Computed values

| Crystal | Case | Functional | Remark | Result |
|---|---|---|---|---|
| monoclinic ZrO2(-111), hydroxylated (4.5 bridging OH per nm²) | reaction MoCl5 → MoCl4* + Cl* at a full inhibitor layer of butanal (bound by butanal + H* → C4H9O*; 3.0 per nm²), less one molecule per cell,, 1.33 nm² cell | HSE06-D3(BJ)//r2SCAN+rVV10 | not checked against measurements; an unconfirmed saddle; the true top may be higher | transition-state energy relative to the separated reactants -3.17 eV; transition-state energy difference between the inhibited and uninhibited surfaces (inhibited − uninhibited, each at its best site) 0.25 eV |
| amorphous WO3 surface bearing 4.1 OH groups per square nanometer, a model of the native oxide on W metal | reaction O-[C6H11]* + MoCl5 → O-MoCl4* + [C6H11]Cl at a full inhibitor layer of 3-hexyne (bound by hexyne + H* → C6H11*; 2.7 per nm²), less one molecule per cell,, 1.46 nm² cell, gas at 10 Pa | transition-state theory on HSE06-D3(BJ)//r2SCAN+rVV10 | not checked against measurements; a higher saddle may lie on the way; from a constrained structure, not a true saddle; its electronic state is in doubt; may be too low, as electrons probably enter the slab's coarsely sampled conduction band; one patch of a glass that a learned potential made; with estimated vibrations | lg(k/s⁻¹) for the reaction starting from the adsorbed state, 400 °C -13.4 |
| bare W(110) slab | reaction [C4H9S]* + MoO2Cl2 → Cl* + [C4H9S]MoO2Cl* at a full inhibitor layer of butanethiol (bound by BuSH → C4H9S* + ½ H2; 6.1 per nm²), 1.48 nm² cell, gas at 10 Pa | transition-state theory on r2SCAN+rVV10 | not checked against measurements; from a constrained structure, not a true saddle; the top may be a constrained point on the way into the layer; with estimated vibrations | log10 of the reverse rate constant in s⁻¹ at 400 °C -6.9; log10 of the reaction probability at 400 °C -16.1 |
| bare Ru(0001) slab | reaction MoOCl4 → MoCl4* + O*, 1.01 nm² cell | optB88-vdW//r2SCAN+rVV10 | not checked against measurements | adsorbed-product state energy with respect to the isolated reactants (with annealing of the surface) -4.46 eV |
| aminated m-HfO2(001) (3.8 μ-NH2 and 3.8 μ-OH per nm²) | reaction O-H* + MoCl5 → O-MoCl4* + HCl, 1.06 nm² cell, gas at 10 Pa | transition-state theory on HSE06-D3(BJ)//r2SCAN+rVV10 | r2SCAN+rVV10 missed its lab check on sticking probabilities; the slab has a lower form; with estimated vibrations | log10 of the reverse rate constant in s⁻¹ at 250 °C 10.8; log10 of the reaction probability at 250 °C 0.0 |
| clean TiN(100) | reaction C4H7O* + H2O → butanal + OH* at a full inhibitor layer of butanal (bound by butanal → C4H7O* + ½ H2; 5.6 per nm²), 1.78 nm² cell | RPBE//r2SCAN+rVV10 | r2SCAN+rVV10 missed its lab check on layers' densities and losses; includes a rearrangement of the surface | barrier height measured from the adsorbed state 0.30 eV |
| amorphous SiO2 with 4.1×10¹⁴ OH/cm² | reaction O-H* + MoO2Cl2 → O-MoO2Cl* + HCl at a full inhibitor layer of benzoic acid (bound by PhCOOH + OH* → C7H5O2* + H2O; 3.4 per nm²), less one molecule per cell,, 1.45 nm² cell | r2SCAN+rVV10 | one patch of a glass that a learned potential made; the slab has a lower form | Bader charge of the reacting O atom at the transition state -1.44 e; Bader charge of the reacting H atom at the transition state 0.46 e; Bader charge of the reacting Mo atom at the transition state 2.60 e; Bader charge of the reacting Cl atom at the transition state -0.42 e |
| bare Cu(111) | reaction CCTBA → Co2(CO)5(C6H10)* + CO* (CCTBA = dicobalt hexacarbonyl tert-butylacetylene) at a full inhibitor layer of aniline (bound by aniline → C6H6N* + ½ H2; 5.4 per nm²), less one molecule per cell,, 1.48 nm² cell, gas at 10 Pa | transition-state theory on r2SCAN+rVV10 | not checked against measurements; a higher saddle may lie on the way; a product has no bond to the surface, and might desorb; a surface atom is drawn up, over an unknown barrier; an unconfirmed saddle; with estimated vibrations | log10 of the reverse rate constant in s⁻¹ at 250 °C 2.9 |
| OH-covered wurtzite CoO(0001) (5.7 bridging OH/nm²) as a model for the native oxide on Co | reaction O-H* + MoO2Cl2 → O-MoO2Cl* + HCl at a full inhibitor layer of butanethiol (bound by BuSH + OH* → C4H9S* + H2O; 5.7 per nm²), less one molecule per cell,, 1.40 nm² cell, gas at 10 Pa | transition-state theory on rev-vdW-DF2//r2SCAN+rVV10 | not checked against measurements; from a constrained structure, not a true saddle; its electronic state is in doubt; the top may be a constrained point on the way into the layer; this method nearly closes the oxide's gap; with estimated vibrations | log10(r_net / s⁻¹) per site at 250 °C, competing reactions neglected 0.6; log10(r_net / s⁻¹) per site at 400 °C, competing reactions neglected 0.4; log10(r_net / s⁻¹) per site at 550 °C, competing reactions neglected 0.3 |
| bare C54-TiSi2(001) | reaction MoCl5 → MoCl4* + Cl* at a full inhibitor layer of bis(dimethylamino)dimethylsilane (bound by SiMe2(NMe2)2 → SiC4H12N* + C2H6N*; 1.3 per nm²), less one molecule per cell,, 1.57 nm² cell, gas at 10 Pa | transition-state theory on optB88-vdW//r2SCAN+rVV10 | not checked against measurements; its electronic state is in doubt; the product can fall back, so it assumes a further step that takes 1 s; the slab has a lower form; with estimated vibrations | log10(r_net / s⁻¹) per site at 250 °C, competing reactions neglected 3.4; log10(r_net / s⁻¹) per site at 400 °C, competing reactions neglected 3.1; log10(r_net / s⁻¹) per site at 550 °C, competing reactions neglected 2.9 |
| amorphous Ta2O5 with 4.7×10¹⁴ OH/cm² | reaction Mo(MeCp)(CO)2(NO) → Mo(MeCp)(CO)(NO)* + CO (Mo(MeCp)(CO)2(NO) = dicarbonyl(methylcyclopentadienyl)(nitrosyl)molybdenum), 1.27 nm² cell, gas at 10 Pa | transition-state theory on HSE06-D3(BJ)//r2SCAN+rVV10 | r2SCAN+rVV10 missed its lab check on sticking probabilities; one patch of a glass that a learned potential made; other bonds change too; the slab has a lower form; with estimated vibrations | log10(r_net / s⁻¹) per site at 150 °C, competing reactions neglected -6.0; log10(r_net / s⁻¹) per site at 250 °C, competing reactions neglected -3.6; log10(r_net / s⁻¹) per site at 350 °C, competing reactions neglected -3.4; log10(r_net / s⁻¹) per site at 450 °C, competing reactions neglected -3.3 |
| Si(100)-(2×1) with one Si–NH2 and one Si–H per dimer and all Si–NH2 sites along the same edge of the row | reaction N-H* + RuO4 → N-RuO3(OH)*, 1.18 nm² cell | optB88-vdW//r2SCAN+rVV10 | r2SCAN+rVV10 missed its lab check on barriers; a lower, reacted state exists; an electron probably moves on adsorption | barrier height measured from the adsorbed state 1.06 eV |